Calculated properties

| crystal | space group | method | result |
|---|---|---|---|
| calcium chromium selenide (CaCr₂Se₄) | Fd-3m | r2SCAN+rVV10 | theoretical density 4.54 g/cm3; E_hull (compound itself excluded from the hull) 141 meV atom⁻¹; cohesive energy Ec 4.05 eV/atom |
| indium molybdenum nitride (InMo₂N₃) | P6₃/mmc | DFT-r2SCAN | theoretical density 8.17 g/cm3; cohesive energy Ec 5.13 eV/atom; DOS(EF) 0.184 per eV per atom |
| intermetallic Sc₂Co₃Ru | R-3m | DFT-r2SCAN | theoretical density 7.02 g/cm3; E_hull (compound itself excluded from the hull) 3 meV atom⁻¹; cohesive energy Ec 5.08 eV/atom; DOS(EF) 0.70 per eV per atom |
| intermetallic Fe₅Co₂Al₇ | C2/m | DFT-r2SCAN | theoretical density 5.64 g/cm3; E_hull (compound itself excluded from the hull) 65 meV atom⁻¹; cohesive energy Ec 4.40 eV/atom; DOS(EF) 0.46 per eV per atom |
| InSnBSe₅ | C2/m | r2SCAN+rVV10 | theoretical density 5.30 g/cm3; E_hull (compound itself excluded from the hull) 70 meV atom⁻¹; cohesive energy Ec 3.61 eV/atom |
| V₂SiO₄ | Fd-3m | r2SCAN+U | theoretical density 4.61 g/cm3; E_hull (compound itself excluded from the hull) -43 meV atom⁻¹ |
| Y₆As₅S | P3₁12 | r2SCAN+rVV10 | theoretical density 5.45 g/cm3; E_hull (compound itself excluded from the hull) -4 meV atom⁻¹; cohesive energy Ec 5.65 eV/atom; DOS(EF) 0.17 per eV per atom |
| cobalt hafnium niobium nitride (Co₂Hf₂NbN₅) | P6₃/mmc | DFT-r2SCAN | theoretical density 9.24 g/cm3; E_hull (compound itself excluded from the hull) 160 meV atom⁻¹; cohesive energy Ec 6.26 eV/atom |
| intermetallic Co₆Ni₄Pd₃Cu₁₁ | I4/mmm | DFT-r2SCAN | theoretical density 9.61 g/cm3; E_hull (compound itself excluded from the hull) 29 meV atom⁻¹; cohesive energy Ec 4.29 eV/atom; DOS(EF) 0.50 per eV per atom |
| Cs3CaInSn3 | Pnma | DFT-r2SCAN | theoretical density 3.80 g/cm3; E_hull (compound itself excluded from the hull) 80 meV atom⁻¹; cohesive energy Ec 2.42 eV/atom |
| AuInHfO5 | C2/m | DFT-r2SCAN | theoretical density 7.52 g/cm3; E_hull (compound itself excluded from the hull) 144 meV atom⁻¹; cohesive energy Ec 5.22 eV/atom |
| zinc titanium telluride (ZnTi₂Te₄) | C2/m | DFT-r2SCAN | theoretical density 6.26 g/cm3; E_hull (compound itself excluded from the hull) 93 meV atom⁻¹; cohesive energy Ec 3.53 eV/atom; DOS(EF) 0.26 per eV per atom |